DD-PBE0 on HSE06 geometries run on zircon-type O4SiZr, phosphorus on the silicon site, charge 0, spin 1/2, about Cs symmetry, nucleus: O with 1 Si at 1.63 Å and 2 Zr at 2.09 to 2.33 Å, 2.33 Å from the atom with the most spin (remark: this charge is never the stable one) finished: isotropic ¹⁷O HFCC = 1.32 MHz, uniaxial hyperfine constant b of the oxygen-17 nucleus (A∥ = a + 2b) = -0.66 MHz, e²qQ/h for ¹⁷O = -3.12 MHz, integrated spin magnetization in the atom's Voronoi volume = 0.010 electrons
PBEsol ΔSCF on r2SCAN+rVV10 geometries run on clean (100) surface of copper, O atom (bonded to O, and to 2 Cu of the surface; one of 2 alike) of intact adsorbed O2, coverage 0.99 × 10¹⁴ cm⁻² (remark: not checked against measurements) finished: XPS chemical shift of O 1s vs. O bonded to 2 H in H2O(g) (adsorbate-free surface work function added) = -4.54 eV